Crystal & Theory & Remark & Effective work function of the metal on the dielectric [eV] \\
\hline
crystalline Cu$_3$Mo in contact with HfO$_2$, with 7 O/nm² at the interface & r2SCAN meta-GGA & a learned potential made the glass; this method failed its lab check & 5.102 \\
crystalline Ir$_3$Hf in contact with Al$_2$O$_3$, with 2 O/nm² at the interface & r2SCAN meta-GGA & a learned potential made the glass; this method failed its lab check & 5.114 \\
largely disordered LuZn in contact with Al$_2$O$_3$, with 4.5 O/nm² at the interface & r2SCAN meta-GGA & a learned potential made the glass; this method failed its lab check & 3.463 \\
NbPt on amorphous HfO2 & r2SCAN meta-GGA & a learned potential made the glass; this method failed a lab check: effective work function on HfO₂ & 4.053 \\
largely disordered Zr3La on amorphous HfSiO4 with 4.5 O/nm² between them & r2SCAN meta-GGA & a learned potential made the glass; this method failed its lab check & 3.552 \\
largely disordered AgZr in contact with Al$_2$O$_3$, with 2 O/nm² at the interface & r2SCAN meta-GGA & a learned potential made the glass; this method failed its lab check & 4.071 \\
crystalline Zr$_3$W in contact with Al$_2$O$_3$ & r2SCAN meta-GGA & a learned potential made the glass; this method failed its lab check & 3.799 \\
crystalline Hf3AlC4 on amorphous HfO2 with 2 O/nm² between them & r2SCAN meta-GGA & a learned potential made the glass; this method failed its lab check & 3.460 \\
Mo3Cu on amorphous ZrO2 & r2SCAN meta-GGA & a learned potential made the glass; this method failed a lab check: effective work function on HfO₂ & 4.017 \\
crystalline MoN in contact with HfO$_2$, with 4.5 O/nm² at the interface & r2SCAN meta-GGA & a learned potential made the glass; this method failed its lab check & 5.059 \\
Au$_3$Ta in contact with HfO$_2$ & r2SCAN meta-GGA & a learned potential made the glass; this method failed a lab check: effective work function on HfO₂ & 4.386 \\
Al$_3$Zr in contact with Al$_2$O$_3$ & r2SCAN meta-GGA & a learned potential made the glass; this method failed a lab check: effective work function on HfO₂ & 3.727 \\
largely disordered Al$_3$Pt in contact with Al$_2$O$_3$, with 2 O/nm² at the interface & r2SCAN meta-GGA & a learned potential made the glass; this method failed its lab check & 3.614 \\
Co$_3$W in contact with ZrO$_2$ & r2SCAN meta-GGA & a learned potential made the glass; this method failed a lab check: effective work function on HfO₂ & 4.363 \\
Ta$_3$La in contact with Al$_2$O$_3$ & r2SCAN meta-GGA & a learned potential made the glass; this method failed a lab check: effective work function on HfO₂ & 3.379 \\
Zn$_3$Hf in contact with HfO$_2$ & r2SCAN meta-GGA & a learned potential made the glass; this method failed a lab check: effective work function on HfO₂ & 3.692 \\
largely disordered Al$_3$Ta in contact with HfO$_2$, with 7 O/nm² at the interface & r2SCAN meta-GGA & a learned potential made the glass; this method failed its lab check & 3.461 \\
largely disordered Cd in contact with HfO$_2$, with 7 O/nm² at the interface & r2SCAN meta-GGA & a learned potential made the glass; this method failed its lab check & 5.027 \\
crystalline Rh3Al on amorphous ZrO2 & r2SCAN meta-GGA & a learned potential made the glass; this method failed its lab check & 4.662 \\
crystalline Os3Pd on amorphous ZrO2 & r2SCAN meta-GGA & a learned potential made the glass; this method failed its lab check & 4.812 \\
largely disordered Zn in contact with Al$_2$O$_3$, with 4.5 O/nm² at the interface & r2SCAN meta-GGA & a learned potential made the glass; this method failed its lab check & 4.748 \\
crystalline MoTaN$_2$ in contact with HfSiO$_4$, with 2 O/nm² at the interface & r2SCAN meta-GGA & a learned potential made the glass; this method failed its lab check & 4.432 \\
crystalline NbScN$_2$ in contact with Al$_2$O$_3$ & r2SCAN meta-GGA & a learned potential made the glass; this method failed its lab check & 3.512 \\
crystalline Nb$_3$Sc in contact with Al$_2$O$_3$, with 4.5 O/nm² at the interface & r2SCAN meta-GGA & a learned potential made the glass; this method failed its lab check & 3.450 \\
crystalline HfAlN2 on amorphous ZrO2 with 2 O/nm² between them & r2SCAN meta-GGA & a learned potential made the glass; this method failed its lab check & 3.632 \\
crystalline Nb$_3$Zr in contact with HfSiO$_4$, with 4.5 O/nm² at the interface & r2SCAN meta-GGA & a learned potential made the glass; this method failed its lab check & 3.917 \\
Mg$_3$Zn in contact with ZrO$_2$ & r2SCAN meta-GGA & a learned potential made the glass; this method failed a lab check: effective work function on HfO₂ & 3.525 \\
NbSn in contact with HfSiO$_4$ & r2SCAN meta-GGA & a learned potential made the glass; this method failed a lab check: effective work function on HfO₂ & 4.735 \\
largely disordered LuTi on amorphous HfO2 & r2SCAN meta-GGA & a learned potential made the glass; this method failed its lab check & 3.393 \\
FeW in contact with HfO$_2$ & r2SCAN meta-GGA & a learned potential made the glass; this method failed a lab check: effective work function on HfO₂ & 3.910 \\
largely disordered La on amorphous HfO2 & r2SCAN meta-GGA & a learned potential made the glass; this method failed its lab check & 3.403 \\
Cd3Mn on amorphous Al2O3 & r2SCAN meta-GGA & a learned potential made the glass; this method failed a lab check: effective work function on HfO₂ & 3.840 \\